{"compound": "Ca8PdAu5", "space_group": "I-4", "method": "r2SCAN meta-GGA", "average atomic basin volume of calcium from Bader analysis [Å³]": 15.0, "average atomic basin volume of palladium from Bader analysis [Å³]": 40.2, "average atomic basin volume of gold from Bader analysis [Å³]": 41.3}
{"compound": "C4H8N2OS", "space_group": "P21/c", "method": "r2SCAN+rVV10", "average atomic basin volume of carbon from Bader analysis [Å³]": 7.8, "average atomic basin volume of hydrogen from Bader analysis [Å³]": 5.2, "average atomic basin volume of oxygen from Bader analysis [Å³]": 16.6, "average atomic basin volume of nitrogen from Bader analysis [Å³]": 14.2, "average atomic basin volume of sulfur from Bader analysis [Å³]": 33.1}
{"compound": "AgCN4H4", "space_group": "P-1", "method": "r2SCAN+rVV10", "average atomic basin volume of silver from Bader analysis [Å³]": 19.5, "average atomic basin volume of carbon from Bader analysis [Å³]": 7.3, "average atomic basin volume of nitrogen from Bader analysis [Å³]": 12.5, "average atomic basin volume of hydrogen from Bader analysis [Å³]": 4.1}
{"compound": "TiPtAl", "space_group": "P63/mmc", "method": "r2SCAN meta-GGA", "average atomic basin volume of titanium from Bader analysis [Å³]": 10.4, "average atomic basin volume of platinum from Bader analysis [Å³]": 28.7, "average atomic basin volume of aluminum from Bader analysis [Å³]": 6.8}
{"compound": "V4Al5", "space_group": "I4/mmm", "method": "r2SCAN meta-GGA", "average atomic basin volume of vanadium from Bader analysis [Å³]": 14.2, "average atomic basin volume of aluminum from Bader analysis [Å³]": 15.2}
{"compound": "ScFeGa5", "space_group": "P4/mmm", "method": "r2SCAN meta-GGA", "average atomic basin volume of scandium from Bader analysis [Å³]": 11.2, "average atomic basin volume of iron from Bader analysis [Å³]": 13.3, "average atomic basin volume of gallium from Bader analysis [Å³]": 17.8}
{"compound": "ScGaGe", "space_group": "Cmcm", "method": "r2SCAN meta-GGA", "average atomic basin volume of scandium from Bader analysis [Å³]": 11.4, "average atomic basin volume of gallium from Bader analysis [Å³]": 20.0, "average atomic basin volume of germanium from Bader analysis [Å³]": 23.2}
{"compound": "Ti5Mo4Pd", "space_group": "P4/mmm", "method": "r2SCAN meta-GGA", "average atomic basin volume of titanium from Bader analysis [Å³]": 10.4, "average atomic basin volume of molybdenum from Bader analysis [Å³]": 20.8, "average atomic basin volume of palladium from Bader analysis [Å³]": 21.2}